{"compound": "calcium pyroniobate (Ca₂Nb₂O₇)", "space_group": "C2/m", "system": "Bi(Ca) center, 1 out of 6", "method": "DD-r2SCANH", "remark": "doubtful: the result may have an error that comes from the set-up or the analysis", "largest atomic spin magnetic moment [μB]": 0.210}
{"compound": "MnZr₃Sc₃Sb₂", "space_group": "P-62m", "system": "neutral Mn(Zr) center, 27-atom supercell, referenced to the pure elements", "method": "PET-OMat-S (machine-learned potential)", "defect formation enthalpy ΔH_f [eV]": 1.0}
{"compound": "InMg₂NaSe₄ (100) surface", "space_group": "I-42m", "system": "thickness t = 9.4 Å", "method": "HISS", "electron affinity (EA) [eV]": 3.9}
{"compound": "barium tungsten oxide (BaWO₄)", "space_group": "C2/c", "system": "Si(O) center, 1 out of 16", "method": "DFT (LDA)", "remark": "doubtful: the cells may differ in a second way, such as a distortion that only some of them made, so their differences needn't come from the stated change", "total magnetization of the cell [μB]": 2.001, "largest atomic spin magnetic moment [μB]": 0.390}